First-principles data

r2SCAN+U run on farringtonite-type Co3(PO4)2 (P2_1/c), neutral phosphorus monovacancy (V_{P}), P-rich chemical potentials finished: formation energy = 11.9 eV
r2SCAN meta-GGA run on chalcopyrite CuGaS2 (I-42d), neutral copper monovacancy (V_{Cu}), Cu-rich chemical potentials finished: formation energy = 0.6 eV
r2SCAN meta-GGA run on BaIrO3 (C2/c), neutral Ir vacancy, site 8f at 0.01 0.34 0.15, Ir-rich finished: formation energy = 0.1 eV
r2SCAN meta-GGA run on Li2Pr2Ge3 (Cmcm), neutral lithium monovacancy (V_{Li}), Li-rich chemical potentials finished: formation energy = 1.2 eV
r2SCAN+rVV10 run on antiperovskite Ba3SnO (Pm-3m), neutral barium monovacancy (V_{Ba}), Ba-rich chemical potentials finished: formation energy = 1.9 eV
r2SCAN meta-GGA run on CaCuF4 (I4/mcm), neutral calcium monovacancy (V_{Ca}), Ca-rich chemical potentials finished: formation energy = 12.3 eV
r2SCAN meta-GGA run on IrGe4 (P3121), neutral Ir vacancy, Ir-rich finished: formation energy = 3.8 eV
r2SCAN meta-GGA run on Cu2HgIn2S5 (Cm), neutral copper monovacancy (V_{Cu}), lattice site 2a (0.19 0 0.19), μ_Cu at the Cu-rich limit finished: formation energy = 0.7 eV
r2SCAN meta-GGA run on MgNi4Cu (F-43m), neutral nickel monovacancy (V_{Ni}), Ni-rich chemical potentials finished: formation energy = 1.0 eV
r2SCAN meta-GGA run on Ba3CaRhO6 (R-3c), neutral calcium monovacancy (V_{Ca}), Ca-rich chemical potentials finished: formation energy = 6.8 eV
r2SCAN meta-GGA run on Ca3Si2O7 (P2_1/c), neutral silicon monovacancy (V_{Si}), Wyckoff position 4e at (0.43, 0.73, 0.3), Si-rich limit finished: formation energy = 11.9 eV
r2SCAN meta-GGA run on Y3Ru4Si12 (Cmce), neutral ruthenium monovacancy (V_{Ru}), 8f site at (0, 0.13, 0.63), Ru-rich conditions finished: formation energy = 3.3 eV
r2SCAN meta-GGA run on Zr4CN3 (Pm-3m), neutral carbon monovacancy (V_{C}), C-rich chemical potentials finished: formation energy = 1.4 eV
r2SCAN meta-GGA run on Ca4IrO6 (R-3c), neutral calcium monovacancy (V_{Ca}), lattice site 6a (0 0 0.25), μ_Ca at the Ca-rich limit finished: formation energy = 5.2 eV
r2SCAN meta-GGA run on BaIr2Si2 (P2_1/c), neutral iridium monovacancy (V_{Ir}), Wyckoff position 4e at (0.14, 0.67, 0.67), Ir-rich limit finished: formation energy = 2.6 eV
r2SCAN meta-GGA run on Zr8ON2 (C2/m), neutral oxygen monovacancy (V_{O}), O-rich chemical potentials finished: formation energy = 6.5 eV
r2SCAN+rVV10 run on In2TeSe2 (I41md), neutral In vacancy, In-rich finished: formation energy = 3.1 eV
r2SCAN+rVV10 run on MgCd3Se4 (P-43m), neutral magnesium monovacancy (V_{Mg}), Mg-rich chemical potentials finished: formation energy = 5.3 eV
r2SCAN meta-GGA run on ZrMoSi (Pnma), neutral silicon monovacancy (V_{Si}), Si-rich chemical potentials finished: formation energy = 4.2 eV
r2SCAN meta-GGA run on ScFe6Ga6 (Immm), neutral gallium monovacancy (V_{Ga}), 4g (0, 0.33, 0), gallium-rich growth finished: formation energy = 2.1 eV
r2SCAN meta-GGA run on Au3In2 (P-3m1), neutral Au vacancy, site 2d at 1/3 2/3 0.19, Au-rich finished: formation energy = 0.4 eV
r2SCAN meta-GGA run on Zr8C5N3 (R-3m), neutral nitrogen monovacancy (V_{N}), N-rich chemical potentials finished: formation energy = 3.5 eV
r2SCAN meta-GGA run on CdSiAsP (I2_12_12_1), neutral arsenic monovacancy (V_{As}), As-rich chemical potentials finished: formation energy = 2.8 eV
r2SCAN meta-GGA run on ZnSiF6 (P-31c), neutral Zn vacancy, Zn-rich finished: formation energy = 10.3 eV